formula & space group & case & method & result \\
\hline
Sc7O2N5 & C2/m & - & r2SCAN & enthalpy of formation -2.6 eV/atom \\
AlRhO3 & R3m & temperature: 300 & HSE06 & lattice contribution to the thermal conductivity at room temperature, maximum over all directions (Boltzmann transport, HSE06) 118.01 W/(m K); HSE06-BTE average κ_lat at room temperature with no isotope scattering 94.58 W/(m K); four-phonon scattering rate normalized to the total rate for heat-carrying phonons at room temperature (BTE at the HSE06 level) 2.1 %; Λ at κ_cum/κL = 0.5 (HSE06 phonon BTE, 300 K) 119.4 nm; a-axis lattice thermal conductivity at room temperature (BTE, HSE06) 118.01 W/(m K); BTE-calculated LTC along the b axis at room temperature using HSE06 118.01 W/(m K) \\
orthorhombic Sm₂GeO₅ & Pnma, orthorhombic & - & Boltzmann equation in the hybrid HSE06 & proportion of lattice thermal conductivity due to interband phonon tunnelling at room temperature (Boltzmann transport, HSE06) 8.97 %; ratio of largest to smallest principal lattice thermal conductivity at room temperature from the phonon Boltzmann equation at the HSE06 level 1.91; lattice thermal conductivity along the least conductive direction at room temperature (BTE, HSE06) 3.78 W/(m K); mean relative phonon linewidth at room temperature (HSE06) 3.0 %; Tr(κph)/3 at room temperature at the HSE06 level 5.23 W/(m K) \\
cubic HfVF₆ & Fm3̄m, cubic & - & PBE0 & computed energy band gap 4.7 eV \\